{"formula": "TlNbOBr₄", "sg": "C2", "case": "Va_Nb⁰ center, under niobium-rich conditions", "xc": "r2SCAN+rVV10", "unrelaxed formation energy [eV]": 14.73}
{"formula": "tetragonal BaNi₂P₄", "case": "(110)-oriented surface, top layer a half-occupied layer of Ba, then 2 P", "xc": "r2SCAN", "surface energy [J/m2]": 0.66}
{"formula": "bixbyite indium(III) oxide", "sg": "Ia3̄", "case": "N_O center", "xc": "r2SCAN with HSE06 band edges", "transition level above valence band (+3/+2) [eV]": 1.10, "transition level below conduction band (+3/+2) [eV]": 1.49, "transition level above valence band (0/-1) [eV]": 2.01, "transition level below conduction band (0/-1) [eV]": 0.59}
{"formula": "A-lanthana", "case": "Zr_La center, Δμ at the growth limit of lowest defect ΔHf", "xc": "r2SCAN with HSE06 band edges", "remark": "further charges may be stable", "formation energy with Fermi level at valence band top (charge +1) [eV]": -3.14, "formation energy with Fermi level at valence band top (charge -1) [eV]": 6.28}